a Ge dangling bond (backed by two Ge and one Si) with N in place of the Ge near the interface of SiO2 on relaxed Si0.25Ge0.75(001) (in the Si$_{0.25}$Ge$_{0.75}$, 0.5 Å away from interface 2) was studied in HISS (remark: one site in one model; the same calculation in HSE06 missed its lab check), where its E(0/-1) − E$_{V}$, with E$_{V}$ of Si$_{0.25}$Ge$_{0.75}$ equals 1.08 eV and its E(-1/-2) − E$_{V}$, with E$_{V}$ of Si$_{0.25}$Ge$_{0.75}$ equals 0.93 eV.